Compound  Symmetry  System  Theory  Remark  Result
a-InGaZnO (In:Ga:Zn = 1:2:1)  -  O atom (bonded to 1 In and 2 Ga; 3.02 Å from the defect) at an O vacancy holding two H (charge +2; as one H on metal and a hydroxyl; the missing O was bonded to 2 Ga and 1 Zn; nearest metals Ga at 1.7 Å, Zn at 2.1 Å, Ga at 2.9 Å, Ga at 3.1 Å and Zn at 3.3 Å)  HSE06 on r2SCAN geometries  such values missed their lab check; a learned potential made the glass; includes a lasting rearrangement of the glass  electric quadrupole coupling constant C_Q of the O-17 nucleus 4.68 MHz
β-Ga2O3  -  pair made of substitutional Ge on the Ga site and substitutional Zn on the Ga site, global-minimum configuration found for each charge state  DD-r2SCAN  not checked against measurements  lowest eigenvalue of the elastic dipole tensor in charge state 0 (positive for lattice expansion) 1.5 eV; P2 (q = 0), elastic dipole tensor eigenvalue with P1 ≤ P2 ≤ P3 (positive for expansion) 1.8 eV; highest principal component of the elastic dipole tensor, P_max (charge state 0, positive for expansion of the host) 1.9 eV
a-HfF4  -  ligand transfer F* + SiBr4 → Br* + SiFBr3, which hands Br to a top Hf atom (originally bonded to 6 F), surface unit cell of 1.39 nm²  HSE06-D3(BJ)//r2SCAN+rVV10  not checked against measurements; one site of one small amorphous model  binding energy of the reactant on the surface before reaction (negative if bound) -0.66 eV; ΔEr from isolated reactants to desorbed products -0.34 eV; energy change from the separated reactants to the products as adsorbed, desorption not included -0.81 eV; product desorption energy 0.47 eV
nonpolar o-phase (Pbcn) Hf0.5Zr0.5O2 (111) film with 2 layers of metal ions and vacuum on both sides  -  indexed with a = 4.9 Å, b = 5.7 Å, c = 5.2 Å, alternating Hf/Zr layers, no adsorbates  r2SCAN+rVV10  not checked against measurements; it may have no barrier to the lower form; only metastable  magnitude of the in-plane cation–anion polar displacement at the film center 0.023 Å; abs. OOP polar displacement, cations vs. anions, film center 0.001 Å
single platinum atom on the (211) face of molybdenum  -  -  transition-state theory on r2SCAN+rVV10  this method missed its lab check on barriers; the slab's magnetism may be an artefact  hop frequency per pathway in the easiest direction at 25 °C 110000 s⁻¹; hop frequency per pathway in the easiest direction at 100 °C 2.8e+06 s⁻¹; hop frequency per pathway in the easiest direction at 250 °C 1.2e+08 s⁻¹; hop frequency per pathway in the easiest direction at 400 °C 9.5e+08 s⁻¹
monoclinic ZrO2  P21/c  Ca on Zr's site next to Ta on Zr's site, charge 0, spin 1/2, about C1 symmetry, nucleus: O with 3 Zr at 2.06 to 2.23 Å, 2.61 Å from the atom with the most spin  hybrid DFT (HSE06)  this charge is never the stable one  ¹⁷O hyperfine coupling (Axx + Ayy + Azz)/3 -15.6 MHz; axial component of the ¹⁷O hyperfine tensor, (A∥ − A_iso)/2 -12.3 MHz; ¹⁷O CQ -1.67 MHz; η 0.72; Voronoi atomic spin population ρ 0.071 electrons; local s-channel spin population (PAW-sphere projection) 0.002 electrons
Al(C2H5)3 adsorbed on Al-terminated RuAl(100) precovered with 1.9 chd per nm²  -  1.61 nm² cell, chd: 1,3-cyclohexadiene  rev-vdW-DF2  this method missed its lab check on clean surfaces; the clean surface's cell may differ in width  adsorption energy difference from the bare surface (positive if weaker) -0.01 eV
B-doped InGaZnO4 (R3m, 11.1% of In sites substituted, 1.4×10²¹ cm⁻³)  -  ordered uncharged dopants of point symmetry m, crystal with separate gallium and zinc layers, r2SCAN-optimized lattice of the undoped material, spin-orbit effects ignored  LAK on r2SCAN geometries  not checked against measurements; another form is close in energy, and other methods may prefer it  host-core-aligned shift of the valence band maximum (VBM) with doping 0.031 eV; spectral weight PKm(k) of the valence band edge state 96 %; fraction of the valence band edge state on boron 0.0 %; ΔEC on doping (host-core aligned) -0.039 eV; remaining spectral weight at the bottom of the conduction band 94 %; B contribution to the conduction band minimum 0.7 %
MoF5 + CH3OH → Mo(CH3O)F4 + HF (gas-phase protonolysis)  -  -  r2SCAN-D4//ωB97X-D3(BJ)  the same calculation in ωB97M-V missed its lab check on transition metals' reaction enthalpies  298 K reaction enthalpy -27.5 kJ/mol
bare (111)-oriented gold surface  -  ordered monolayer of the phosphonic acid C6H2F5O3P (R-PO(OH)2 → RPO3H* + ½ H2, R = pentafluorophenyl), molecular coverage 3.92 nm⁻², 2 per periodic cell  rev-vdW-DF2  this kind of calculation missed its lab check; such changes were mostly too negative; without the herringbone reconstruction  work function shift ΔΦ on coating 0.57 eV
gas-phase ligand exchange Rh(acac)(cod) + Al(CH3)2Cl → Rh(cod)Cl + Al(acac)(CH3)2  -  acac: acetylacetonate, cod: 1,5-cyclooctadiene  ωB97X-D3(BJ)  -  length of the newly formed Rh–Cl bond in the first product 2.27 Å; MBO of the newly formed Rh–Cl bond in product 1 0.83; Hirshfeld stockholder charge on the first product's rhodium atom 0.36 e; d(Al–O) of the new bond in the second product 1.85 Å; Al–O Mayer bond order in the second product (new bond) 1.34; Hirshfeld charge on Al in the second product 0.50 e
Zr on Si's site near the interface of Hf0.5Zr0.5O2/SiO2 on Si(001)  -  0.6 Å into the amorphous Hf0.5Zr0.5O2 from interface 3, the second interface of SiO2 with Hf0.5Zr0.5O2, at a site bonded to 4 O, Fermi level at the VBM of Si, against hcp Zr and Si  hybrid DFT (HSE06)  one site in one model; a hybrid's energy for a metal is a doubtful reference; not checked against measurements  E_form(q = 0) -0.52 eV
β-Si3N4(0001) functionalized with NH2 at 6.0/nm² and NH at 6.0/nm²  -  band of the antisymmetric C-H stretch of CH3 bonded to C (2 modes per cell) at the reacting site after the step N-Hf(NH2)(NEtMe)2* + NH3 → N-Hf(NH2)2(NEtMe)* + HNEtMe (earlier: Hf(NEtMe)4 binds at N-H and loses NEtMe as HNEtMe, then NH3 replaces the grafted group's NEtMe with NH2, releasing HNEtMe), 1.5 nm² supercell  rev-vdW-DF2  the product may have lower forms  average length of the stretching bonds 1.102 Å
Si vacancy near the interface of Al2O3 on the (0001) face of 4H-SiC  -  0.8 Å into 4H-SiC from interface 1, the Si face (0001) against Al2O3, site bonded to 3 C + 1 O  TASK  one site in one model; the defect moves or rebonds away from this site; not converged with the cell's size; the same calculation in HSE06 missed its lab check  E(+2/-4) − EV in terms of the 4H-SiC valence band edge 1.19 eV
cubic Y2O3  -  pair made of substitutional Ge on the Y site and substitutional Ge on the Y site, charge -1, spin 1/2, on the Y site with 6 O at a mean 2.28 Å and the Y site with 6 O at a mean 2.28 Å, about C1 symmetry, nucleus: O with 1 Ge at 1.78 Å and 2 Y at 2.22 to 2.50 Å, 1.78 Å from the atom with the most spin  hybrid DFT (HSE06)  this charge is never the stable one  ¹⁷O A-tensor eigenvalue of smallest magnitude -31.1 MHz; ¹⁷O principal hyperfine coupling constant (middle by magnitude) -31.2 MHz; ¹⁷O HFC principal value Aii (greatest in magnitude) -85.1 MHz; core-polarization contribution to the ¹⁷O isotropic hyperfine coupling constant 14.2 MHz
individual sodium adatom on the surface of monolayer 1T-SnS2  -  -  r2SCAN+rVV10  may depend on the cell and k-mesh  nearest-neighbor S distance at the saddle point of the minimum-barrier hop 2.70 Å; perpendicular height at the transition state for the most favourable hop, referenced to the clean surface's highest atom 1.95 Å; q_Bader(TS), lowest-barrier hop 0.91 e; abs(ms) of the adatom from Hirshfeld partitioning, saddle point of the lowest-barrier hop 0.00 μB